Calculated properties

thermal ALD of Mo on Mo(110) from MoCp2Cl2, then Al(CH3)3, doses: 10 Pa for 2 s then 100 Pa for 10 s, with 5 s purges
functional: a mean-field microkinetic model on optB88-vdW//rev-vdW-DF2 (worse than guessing on published processes)
remark: this model missed its lab check; the precursor already loosens a ligand as it lands; the model has no sink for the precursor's carbon, so any that stays limits growth; no growth of Mo, with solid C favoured; that may be false, as this functional puts deposition too far uphill
net Mo growth per cycle (100 °C): 0.00 atoms/nm²
net Mo growth per cycle (200 °C): 0.00 atoms/nm²
net Mo growth per cycle (300 °C): 0.00 atoms/nm²
net Mo growth per cycle (400 °C): 0.00 atoms/nm²

thermal ALD of Mo5Si3 on Si-terminated Mo5Si3(110) from Mo(C6H6)2, then SiH2I2, doses: 10 Pa for 2 s then 100 Pa for 10 s, with 5 s purges
functional: a mean-field microkinetic model on optB88-vdW//rev-vdW-DF2 (worse than guessing on published processes)
remark: this model missed its lab check; the model has no sink for the precursor's carbon, so any that stays limits growth; some by-products' volatility is assumed; no growth of Mo5Si3; that may be false, as this functional puts deposition too far uphill; the lack of growth may be false, as a ligand can't leave in the model
net Mo growth per cycle (100 °C): 0.00 atoms/nm²
net Si growth per cycle (100 °C): 0.00 atoms/nm²